First-principles data

Crystal; Symmetry; System; Method; Remark; Electron effective mass [m_e]
CaIn2SnO6; R-3, no. 148; -; DFT-r2SCAN; -; 0.33
BaSr3O3; Imm2, no. 44; -; PBEsol+D3; doubtful; 0.26
La2CdO4; Cmce, no. 64; -; DFT-PBEsol; -; 0.44
Lu2ScAlO6; C2/m; -3% uniaxial strain along [010]; DFT-PBEsol; -; 0.58
ordered CdS0.8Se0.2; R3m, no. 160; -0.5% biaxial strain in the (0001) plane; DFT-PBEsol; -; 0.09
RbMgBiCl6; P312, no. 149; -; DFT-r2SCAN; -; 1.37
Al3Ga4P6As; R3m, no. 160; -; DFT-PBEsol; -; 0.37
C9H14I6N2O4; P21, no. 4; -; r²SCAN+D3(BJ); -; 2.06
NaTaO3; Pm-3m, no. 221; on the lattice of NaUO3; HISS; doubtful; 0.50
Al2Te3; Imm2, no. 44; -; WC; doubtful; 0.29
n-butane (C4H10); -; -; GLLB-SC; -; 2.14
Sr4TeSe3; P4/mmm; -; DFT-r2SCAN; doubtful; 0.37